orthorhombic lanthanum scandate, P dopant on an O site (P_{O}) (5-fold site), dopant: P, 4.17% by r2SCAN meta-GGA → M_tot per cell 1 μ_B, highest spin magnetic moment among all atomic sites 0.449 μ_B
PtTa (P4/mmm, no. 123), (110)-oriented surface, 13.8 Å thick by BEEF-vdW (remark: doubtful: it includes the strain energy of another functional's geometry) → γ_surf 2.58 J m-2
In2Ca4O (I4_1/amd, no. 141) by BEEF-vdW (remark: doubtful: it includes the strain energy of another functional's geometry) → formation energy per atom -1.12 eV/atom
Fe5Co2Ni5 (C2/m) by BEEF-vdW → N(E) within ~0.4 eV of EF 0.905 states/eV per atom, spin polarization near EF -56.01 %, highest spin magnetic moment among all atomic sites 2.654 μ_B
Ru6TaTi (P4/mmm, no. 123), neutral Ta-on-Ru antisite defect (Ta_{Ru}) (next to 8 Ru and 4 Ti), 32-atom cell, μi = μi(pure element) by PET-OMat-S (machine-learned potential) → E_form -0.87 eV
Co2NbTe3 (P2_1/m, no. 11) by rVV10 → mean atomic volume 23.5 Å³ per atom
Zn3HgS2Se2 (P3m1, no. 156), neutral S interstitial (S_{i}), 48-atom host supercell by HSE06 hybrid DFT → largest host-atom relaxation distance 1.798 Å
Sc3In2Te6 (C2/m) by r2SCAN+D3(BJ)-ATM → N(E) within ~0.4 eV of EF 0.257 states/eV per atom
Hg2Cd2SSe3 (P3m1, no. 156) by GGA-PBEsol (remark: without LO-TO splitting) → top zone-centre optical mode 264 cm-1
In2Zn2Mg2Sr (R-3m, no. 166), (11-20)-oriented surface, 11.5 Å thick by GGA-PBEsol → WF 3.73 eV
Mg4NiCu (P4/mcc) by MACE-MPA-0 (machine-learned potential) → formation energy per atom -0.14 eV/atom
Ru2CoCuAl2 (P4/mmm), (101) surface, 8.3 Å film by r2SCAN meta-GGA → mean NN distance 2.431 Å, slab thickness d between the centres of the outermost atoms 6.980 Å, min. internuclear distance 2.365 Å
MgAg2MnO4 (P2/m) by SCAN0 → theoretical largest Eg near the Fermi energy 2.411 eV, theoretical E_LUMO − E_HOMO 2.411 eV, highest spin magnetic moment among all atomic sites 3.016 μ_B
GeBi4Te7 (P-3m1, no. 164), Pt dopant on a Bi site (Pt_{Bi}) (site 2 of 2), sublattice concentration 1/12 by r2SCAN meta-GGA → M_tot per cell 1 μ_B, highest spin magnetic moment among all atomic sites 0.265 μ_B
TiW (Cmme), (110) surface, 6.4 Å film by r2SCAN meta-GGA → mean NN distance 2.613 Å, slab thickness d between the centres of the outermost atoms 5.033 Å, min. internuclear distance 2.552 Å
Al4In2P5As (P3m1, no. 156), neutral missing P atom (v_{P}) (site 5 of 5), 48-atom host supercell by r2SCAN+D3(BJ) (remark: doubtful: the moment doesn't fit the electron count, so bands are partly filled on this k-mesh) → theoretical largest Eg near the Fermi energy 0.384 eV, theoretical E_LUMO − E_HOMO 0.000 eV
Ba2InO3Br (P4/nmm), (100) surface, 10.6 Å film by HSE06 hybrid DFT → mean NN distance 2.432 Å, slab thickness d between the centres of the outermost atoms 9.092 Å, min. internuclear distance 2.045 Å
MgZn2P2 (P-3m1), (11-20) surface, 3.9 Å film by GGA-PBEsol → conduction band minimum below the vacuum level 3.65 eV
Cr3CN (Cmcm) by PBEsol+DMFT → largest long-lived d-shell local moment in the paramagnetic state 0.368 μ_B, largest instantaneous d-shell magnetic moment 1.982 μ_B, quasiparticle mass enhancement 1.414
CuAl2-type iron digermanide, Cr dopant on a Fe site (Cr_{Fe}), sublattice concentration 1/8 by HSE06 hybrid DFT → highest spin magnetic moment among all atomic sites 3.173 μ_B
Pb2Sn2S3Te (P-1), neutral Sn vacancy, 32-atom cell, from the pure elements by HSE06 hybrid DFT (remark: doubtful: it includes the strain energy of another functional's geometry) → E_form 0.66 eV
Ni3Co5Fe2 (P3m1, no. 156), Pt dopant on a Co site (Pt_{Co}) (site 5 of 5), dopant: Pt, 20% by GGA-PBEsol → a-axis length 2.530 Å, lattice constant c 20.23 Å, average distance from the dopant site to its 12 nearest neighbors 2.590 Å, lattice volume change on a per-atom basis 7.217 %
TiRb2F5 (Immm, no. 71), (010)-oriented surface, 12.6 Å thick by r2SCAN meta-GGA → WF 2.41 eV
HfTaNb4N6 (P-6m2), O substituting for N (next to 3 Nb and 3 Ta), 1 in 24 by r2SCAN meta-GGA → a-axis length 2.986 Å, lattice constant c 16.79 Å, average distance from the dopant site to its 6 nearest neighbors 2.257 Å, lattice volume change on a per-atom basis 0.200 %